Computed values

compound	system	theory	remark	segregation energy from a substitutional site in bulk RuAl (negative if bound) [eV]
Si on the Ru sublattice at the Σ9 (221)[1-10] symmetric tilt GB of CsCl-ordered RuAl	substituting on the most compressed Ru site, one solute atom per 0.80 nm²	r2SCAN	not checked against measurements; the solute relaxes over 1 Å off that site	-1.06